First-principles data

crystal  symmetry  system  functional  remark  result
amorphous HfO$_2$ surface with F at an areal density of 6.7 atoms/nm²  -  B atom (bonded to 3 Cl, and to O of the surface) of intact adsorbed BCl3, coverage = 0.84/nm2  r2SCAN on r2SCAN+rVV10 geometries  one small patch, and a learned potential made the glass; the surface is metastable, as it has a lower form  ground-state q$_{Bader}$(B) 2.13 e; Bader charge on core-ionised B, counting the hole's positive charge 0.97 e; core-hole-induced increase in the adsorbate's Bader electron count (overestimates CT) 0.48
oxygen interstitial near the heterointerface of an amorphous Al$_2$O$_3$ film on amorphous InGa$_3$Zn$_2$O$_8$  -  5.8 Å into the amorphous InGa3Zn2O8 from interface 1, bonded to 1 O at charge +2, bonded to 1 Ga + 2 In + 1 Zn at charge -2, Fermi level at the VBM of amorphous InGa3Zn2O8, against O2 molecules  HSE06  one site in one model; the defect moves or rebonds away from this site; its depth differs with its charge; not checked against measurements  formation energy of the -1 charge state 3.14 eV; formation energy of the -2 charge state 4.17 eV
amorphous phase of In-Ga-Zn-O with 2:3:1 cation stoichiometry  -  Ga atom (neighbours O at 1.80, 1.89 and 1.92 Å; H at 1.59 and 2.01 Å; nearest metal Ga at 2.91 Å; 1.59 Å from the defect) at an O vacancy holding two H (charge 0; as two H on metals; the missing O was bonded to 2 In and 1 Ga; nearest metals Ga at 1.8 Å, In at 2.1 Å, In at 2.5 Å, Ga at 3.0 Å and Zn at 3.0 Å)  LAK on r2SCAN geometries  such values missed their lab check; a learned potential made the glass  ⁷¹Ga quadrupole coupling constant (C_Q) 16.5 MHz; EFG tensor asymmetry 0.72
α-cristobalite SiO$_2$ (101) with silanol number α$_{OH}$ = 4.9 nm⁻² (single silanols)  -  C atom (in C7H9Mn; bonded to 2 H and 2 C) of the adsorbed product of the step O-H* + Mn(EtCp)2 → O-Mn(EtCp)* + EtCpH, coverage = 0.61/nm2  HSE06 ΔSCF on r2SCAN+rVV10 geometries  not checked against measurements; the free molecule's spin state is unsure; the product may have lower forms  C 1s core-level shift with respect to C bound to 4 H atoms in gaseous CH$_4$ -0.76 eV
SiH4 adsorbed on Si-terminated CoSi2(111) precovered with 2.7 Me-amd per nm²  -  1.49 nm² cell, Me-amd: N,N'-dimethylacetamidinate  rev-vdW-DF2  this method missed its lab check on clean surfaces; the layer rearranges into a lower form than its reference; the layer has a lower arrangement that the search missed; the clean surface's cell may differ in width  change in adsorption energy relative to the clean surface (positive = weaker binding) -0.21 eV
gas-phase ligand exchange Ir(acac)(cod) + TiCl4 → Ir(cod)Cl + Ti(acac)Cl3  -  acac: acetylacetonate, cod: 1,5-cyclooctadiene  ωB97M-V//ωB97X-D3(BJ)  not checked against measurements  molar reaction enthalpy Δ$_r$H at T = 298 K 41.2 kJ/mol; Gibbs free energy of reaction at 100 °C and 1 bar 28.6 kJ/mol; Gibbs free energy of reaction at 200 °C and 1 bar 25.5 kJ/mol; Gibbs free energy of reaction at 300 °C and 1 bar 22.4 kJ/mol; Gibbs free energy of reaction at 400 °C and 1 bar 19.3 kJ/mol
SiC  P6$_3$mc, hexagonal  6H structure, (0001)[2$\bar{1}$$\bar{1}$0] shear strain applied, other strain components free to relax  r²SCAN  -  energy increase ΔE relative to the unsheared crystal at 1.4% shear strain 1.1 meV/atom; energy increase ΔE relative to the unsheared crystal at 3.5% shear strain 6.9 meV/atom; energy increase ΔE relative to the unsheared crystal at 7% shear strain 27.4 meV/atom; energy increase ΔE relative to the unsheared crystal at 10.5% shear strain 61.0 meV/atom; energy increase ΔE relative to the unsheared crystal at 14% shear strain 106.5 meV/atom; energy increase ΔE relative to the unsheared crystal at 17.5% shear strain 162.6 meV/atom
amorphous phase of In-Ga-Zn-O with 1:2:1 cation stoichiometry  -  O vacancy (charge +1; the missing O was bonded to 3 Ga; nearest metals Ga at 1.8 Å, Ga at 1.9 Å, Ga at 2.2 Å, Zn at 2.8 Å and Ga at 3.5 Å)  LAK on r2SCAN geometries  not checked against measurements; a learned potential made the glass; this form is never the stable one in HSE06  standard deviation of the complete electron paramagnetic resonance line shape from hyperfine coupling to indium, gallium and hydrogen nuclei 109.3 mT; rms EPR linewidth ΔB$_{rms}$ (whole pattern, In, Ga and H hyperfine structure, top-contributing nucleus left out) 8.1 mT; unpaired-spin participation ratio relative to the cell size (about 170 atoms) 0.031